Computed values

Within r²SCAN with HSE06 band edges, InP(110) with a ZrRu overlayer (remark: this method failed its lab check) is found to have a barrier height ΦBn of 0.33 eV and a barrier height ΦBp of 1.01 eV.

a SiGe channel with an a-Si0.6Hf0.4O2 dielectric was studied in r²SCAN with hybrid band edges, after melting in r²SCAN (remark: this method failed its lab check), where its CBM of Si0.6Hf0.4O2 relative to SiGe equals 2.784 eV and its VBM of SiGe relative to Si0.6Hf0.4O2 equals 4.316 eV.

Within r²SCAN with HSE06 band edges, Cd2SeTe(110) with a WGe2 overlayer (remark: this method failed a lab check: a barrier's change between two contacts on one III–V crystal; this method failed a lab check: a barrier's change between two nitrides or other such compounds on Si or Ge) is found to have a barrier height ΦBn of 0.07 eV and a barrier height ΦBp of 1.03 eV.

Within r²SCAN with HSE06 band edges, ZnO(000-1) with a NbPt2 overlayer (remark: this method failed its lab check) is found to have a barrier height ΦBn of 0.55 eV and a barrier height ΦBp of 1.94 eV.

Within r²SCAN+rVV10 with HSE06 band edges, an Os(0001) coating on CdF2(110) is found to have a barrier height ΦBn of 0.82 eV.

Within r²SCAN, P in place of Ge at the interface of NiGe(101) on Ge(111) (1.79×10¹⁴ per cm²) (remark: an idealized interface; this method failed its lab check) is found to have an electron Schottky barrier height of 0.28 eV and a Schottky barrier height to p-type material, φBp of 0.08 eV.

AuSn4(001) on AlInAs2(100) [zincblende (110)] was studied in r²SCAN+rVV10 with HSE06 band edges (remark: this method failed a lab check: a barrier's change between two metals on one substrate), where its barrier height ΦBn equals 0.74 eV and its barrier height ΦBp equals 0.66 eV.

6H-SiC(0001) with an Er5Ga3 overlayer was studied in r²SCAN with HSE06 band edges (remark: this method failed its lab check; 4f levels left out), where its barrier height ΦBn equals 0.66 eV and its barrier height ΦBp equals 2.24 eV.

BaPd(010) on MgF2(100) was studied in r²SCAN+rVV10 with HSE06 band edges (remark: this method failed a lab check: a barrier's change between two metals on one substrate), where its barrier height ΦBn equals 1.03 eV and its barrier height ΦBp equals 8.60 eV.

Within r²SCAN+rVV10 with HSE06 band edges, Co2MnSi(110) on CrN(100) (remark: this method failed a lab check: a barrier's change between two metals on one substrate) is found to have a barrier height ΦBn of 0.53 eV and a barrier height ΦBp of 1.09 eV.

an In(101) contact to 1L-Sb2Te3 was studied in r²SCAN+rVV10 with HSE06 band edges (remark: this method failed a lab check: a barrier's change between two contacts, against spectra), where its barrier height ΦBn equals -0.263 eV and its barrier height ΦBp equals 0.997 eV.

a Sb(01-12) contact to 1L-SnSe2 was studied in r²SCAN+rVV10 with HSE06 band edges (remark: this method failed a lab check: a barrier's change between two contacts, against spectra), where its barrier height ΦBn equals 0.139 eV and its barrier height ΦBp equals 1.296 eV.

TiO(20-1) on NaRhO2(10-14) was studied in r²SCAN+rVV10 with HSE06 band edges (remark: this method failed a lab check: a barrier's change between two metals on one substrate), where its barrier height ΦBn equals 1.77 eV and its barrier height ΦBp equals 1.48 eV.

InGaP2(001) with a Pt2Ga3 overlayer was studied in r²SCAN with HSE06 band edges (remark: this method failed its lab check), where its barrier height ΦBn equals 0.91 eV and its barrier height ΦBp equals 0.83 eV.

Within r²SCAN+rVV10 with HSE06 band edges, PrHg(111) on BeO(0001)A (remark: this method failed a lab check: a barrier's change between two metals on one substrate; 4f levels left out) is found to have a barrier height ΦBn of 4.73 eV and a barrier height ΦBp of 4.86 eV.

Within r²SCAN+rVV10 with HSE06 band edges, Pd2Si(11-21) on CuAlTe2(110) (remark: this method failed a lab check: a barrier's change between two metals on one substrate) is found to have a barrier height ΦBn of 1.42 eV and a barrier height ΦBp of 0.69 eV.